Calculated properties

transition-state theory on HSE06-D3(BJ)//r2SCAN+rVV10 run on clean a-HfO2 surface, tricarbonyl(trimethylenemethane)ruthenium adsorbed on a full inhibitor layer of (dimethylamino)trimethylsilane (bound by SiMe3(NMe2) → SiC3H9* + C2H6N*; 0.8 per nm²), 1.19 nm² supercell (remark: not checked against measurements; one patch of a glass that a learned potential made; with estimated vibrations) finished: Arrhenius activation energy of molecular desorption (250 °C) = 1.07 eV, log10 of the rate constant of molecular desorption in s⁻¹ (150 °C) = 5.0, log10 of the rate constant of molecular desorption in s⁻¹ (250 °C) = 7.5, log10 of the rate constant of molecular desorption in s⁻¹ (350 °C) = 9.1